First-principles data

1. ordered Ga₀.₂Al₀.₈Sb(100) surface (I4̄m2, #119), 6.5 Å film: HSE IP 5.25 eV
2. RbScTe₂(112̄0) surface (P6₃/mmc, #194), 4.3 Å film: r²SCAN+D3(BJ) IP 5.01 eV
3. ordered Cd₀.₅Zn₀.₅S(100) surface (P4̄m2, #115), 5.9 Å film: GGA-PBEsol IP 5.84 eV
4. In₃SeF₇ (P3m1, #156), 2D sheet, 2 layers: DFT-LDA (remark: doubtful) IP 7.28 eV
5. CsAlCl₄ (cesium tetrachloroaluminate) (Pnma, #62), (100) facet, 5.8 Å film: TASK IP 8.06 eV
6. LaBiO₃(010) surface (P2₁/c, #14), 9.5 Å film: HSE IP 5.39 eV
7. BeHgS₂(112̄0) surface (R3m, #160), 5.6 Å film: HSE12 IP 6.72 eV
8. Cs₂ThI₆, film with its surfaces parallel to the (111) planes, about 14 Å thick (on the ordered crystal's own axes), with Br for the outermost I: TASK IP 6.09 eV
9. InGa₂P₃(100) surface (C2, #5), 11.8 Å film: GGA-PBEsol IP 5.20 eV
10. LiVF₄(010) surface (Cmmm, #65), 10.0 Å film: rMS-RPBEl IP 5.44 eV
11. Rb₂CaZn₂Se₄(010) surface (C2/m, #12), 4.1 Å film: GGA-PBEsol IP 4.49 eV
12. SnSe2 (R-3m), sheet, 5 layers: HSE06+D3 IP 6.53 eV
13. MgPdF₆(101̄0) surface (R3̄, #148), 4.3 Å film: DFT-LDA IP 8.55 eV
14. Sr₂BiI(112̄0) surface (R3̄m, #166), 9.7 Å film: GGA-PBEsol IP 3.68 eV
15. KBa₂BiO₅(010) surface (Immm, #71), 12.9 Å film: GGA-PBEsol IP 4.85 eV
16. ordered AgGe₀.₅Si₀.₅S₂(110) surface (Pmn2₁, #31), 10.3 Å film: LAK IP 5.78 eV
17. AgCuAl2S4 (I-42m), (100) surface, 8.0 Å film: r²SCAN IP 6.02 eV
18. ordered CdS₀.₂Se₀.₂Te₀.₆(010) surface (Cm, #8), 4.4 Å film: GGA-PBEsol IP 5.57 eV
19. BaLaNO (Pca21), (100) surface, 7.4 Å film: GGA-PBEsol IP 2.06 eV
20. CrBr2 (P42/mnm), (001) surface, 9.4 Å film: r²SCAN IP 5.20 eV
21. Cs₂Ga₂As₂O, film with its surfaces parallel to the (110) planes, about 8 Å thick (on the ordered crystal's own axes), with Rb for the outermost Cs: HSE IP 3.62 eV
22. BeCdSe₂(100) surface (Pna2₁, #33), 13.5 Å film: HSE IP 6.38 eV
23. Bi₂S₃ (bismuth(III) sulfide) (R3̄c, #167), (0001) facet, 6.2 Å film: PBEsol+D3(BJ) IP 5.04 eV
24. In2Ga2P3As (Cm), (010) surface, 10.1 Å film: r²SCAN IP 5.45 eV
25. GaAlSe₃, neutral Al-on-Ga antisite defect in a sheet, 30-atom cell: GGA-PBEsol (remark: doubtful) IP 6.24 eV
26. YFBr₂ (Immm, #71), 2D sheet, 2 layers: HSE06+D3 IP 8.31 eV
27. ordered MoSe₁.₆Te₀.₄ (Cm, #8), 2D sheet, 1 layer: r²SCAN+D3(BJ) IP 5.38 eV
28. LaHBr2 (P63/mmc), sheet, 1 layer: HSEsol IP 7.85 eV
29. SrYAuSe3, (010) film, about 8 Å thick (on the ordered crystal's own axes), with Te for the outermost Se: DFT-LDA IP 5.35 eV
30. Rb2PdBr4Cl2 (I4/mmm), (101) surface, 5.9 Å film: HSE IP 6.97 eV
31. AgCdGaTe₃(010) surface (Cm, #8), 4.4 Å film: HSE IP 5.67 eV
32. Cs2PtF4Cl2 (I4/mmm), (100) surface, 3.5 Å film: GGA-PBEsol IP 6.39 eV